| formula | space group | functional | Debye temperature from elastic constants [K] |
|---|---|---|---|
| Zr4CoNi3Bi4 | P-43m | r2SCAN | 289.3 |
| BaAgCrTe$_{3}$ | P2$_{1}$/m, no. 11 | PBEsol | 191.3 |
| Sr2MgS2I2 | I4/mmm | PBEsol | 229.2 |
| TaMoC$_{2}$ | P2, no. 3 | PBEsol | 599.9 |